formula, space group, method, plasma frequency [eV], rms Fermi velocity [×10⁵ m/s], resistivity times mean free path [×10⁻¹⁶ Ω m²], lowest plasma frequency [eV], highest plasma frequency [eV], resistivity times mean free path along best axis [×10⁻¹⁶ Ω m²]
orthorhombic SrFe2Si2 (strontium iron silicide), "Fddd, orthorhombic", r²SCAN, 1.52, 1.93, 43.4, 1.00, 1.95, 27.3
tetragonal Nb-Mo-Ir compound Nb2MoIr, "P4/mmm, tetragonal", r²SCAN, 5.73, 5.52, 8.73, 5.49, 6.19, 7.45
tetragonal Zr-Rh-Au compound Zr2Rh2Au, "P4/mbm, tetragonal", r²SCAN, 3.61, 3.65, 14.8, 3.46, 3.69, 14.6
rhombohedral Ba-La-Pt compound BaLa2Pt9, "R-3m, rhombohedral", r²SCAN, 3.07, 3.29, 18.3, 2.28, 3.40, 15.0